[DFT (r2SCAN)] ZrCuGe (space group #62): volumetric mass density = 7.81 g/cc, ΔE vs. competing phases = -39 meV/atom, E_coh = 5.12 eV/atom, DOS(E_F) = 0.40 per eV per atom
[HSE06, as a correction to r2SCAN+rVV10] Cu2ZnSiTeSe3 (space group #8), (221) facet (remark: a learned potential puts a cut that couldn't be used 0.08 J/m² lower): ionization energy of the lowest-energy surface (HSE06) = 5.50 eV, HSE06 electron affinity = 3.97 eV